First-principles data

r2SCAN on r2SCAN+rVV10 geometries run on amorphous silicon oxycarbide with 9% C and no H (modelled as Si42C10O64), reaction Si-C + HBr → Si-Br + H-C of one molecule with one Si-C bond, at one 1.97 Å bond picked for a low transition state, with the attacked Si bonded to 2 O and 2 C, and the leaving C to 4 Si at angles of 84°, 104° and 129° to the bond (remark: not checked against measurements; the glass is a bond-switching model) finished: energy of the molecule beside the bond before it reacts (relative to the free gas and the empty glass) = 0.05 eV
RPBE//r2SCAN+rVV10 run on H/InN(0001), with the reaction site excluded from the H coverage, reaction H2O(g) + C2H5* → OH* + C2H6(g) (exchange with a surface group; the molecule's H atom bonds to the surface group's C atom, and the rest of the molecule stays on the surface) at a surface In atom, H-covered to 0.75 monolayer, next to an H-covered In, 1.30 nm² periodic surface cell (remark: not checked against measurements) finished: adsorption energy before reaction (negative if bound) = -0.56 eV, reaction energy (from the separated reactants to the separated products) = -1.01 eV, reaction energy (from the separated reactants to the adsorbed products, before desorption) = -0.79 eV, desorption energy of the gaseous product = -0.22 eV
HSE06-D3(BJ)//r2SCAN+rVV10 run on α-cristobalite SiO2(101) with 4.9 single silanols per nm², reaction O-AlH2(NMe3)* + H2O → O-AlH(OH)(NMe3)* + H2 (co-reactant's ligand exchange; following O-H* + AlH3(NMe3) → O-AlH2(NMe3)* + H2; the grafted Al is bonded to one O of the surface), 1.63 nm² cell finished: lowest unoccupied level of the slab (after the step, with any gaseous product gone, relative to vacuum) = -0.83 eV
DFT-r2SCAN run on cubic Cu (space group Fm-3m), substitutional Ta-S pair (both on Cu sites), 108-site supercell, pair separation 2.46 Å, lattice-site separation 2.53 Å, 4 common host neighbors (remark: this method missed its lab check on indium's pairs in Cu and Ag; the interaction reaches far, so further shells and periodic images may matter) finished: binding energy (positive if they attract) = 0.286 eV
harmonic transition-state theory on r2SCAN+rVV10//rev-vdW-DF2 run on surface reaction Al(CH3)2Cl2(ads) + TiCl3(ads) → Ti(CH3)Cl3(ads) + Al(CH3)Cl2(ads) on Al-terminated Al3Ti(110) (remark: the same calculation in rev-vdW-DF2 missed its lab check on barriers; may include the slab's own magnetism; the barrier may be too low, as DFT didn't follow the whole path; only an estimate, as no saddle converged) finished: log10 of the forward rate constant in s⁻¹ (200 °C, per site at unit coverages) = 3.4, log10 of the forward rate constant in s⁻¹ (300 °C, per site at unit coverages) = 4.8, log10 of the forward rate constant in s⁻¹ (400 °C, per site at unit coverages) = 5.7
DLPNO-CCSD(T)/CBS//B3LYP-D4 plus ωB97M-V/SMD solvation run on reaction in which water breaks the Si-F bond of aqueous Si(OH)3-F, +4 explicit H2O, pure H2O, associative (remark: this method missed its lab check) finished: Gibbs energy barrier at 25 °C (largest rise from the reactants or any minimum reached first) = 88.7 kJ/mol, log10 of the Eyring rate per bond in s⁻¹ (25 °C, in pure water) = -2.7
ωB97M-V//ωB97X-D3(BJ) run on gas-phase dissociative ionization e⁻ + AsMe2(SMe) → AsMe2 + SMe⁺ (rearranged) + 2 e⁻ (remark: not checked against measurements) finished: thermochemical threshold energy at 0 K = 10.44 eV
DFT-r2SCAN run on amorphous In-Ga oxide (In:Ga = 3:1), O atom (bonded to 4 In; 3.57 Å from the defect) at interstitial H (charge -1; as a hydroxyl; nearest metals In at 2.5 Å, In at 2.5 Å, In at 2.6 Å, In at 2.8 Å and In at 3.2 Å) (remark: such values missed their lab check; a learned potential made the glass; metals trap two of the electrons, and in HSE06 such forms are almost never as stable as charge +1; includes a lasting rearrangement of the glass) finished: quadrupole coupling C_Q of ¹⁷O = -1.08 MHz, field-gradient asymmetry η = 0.32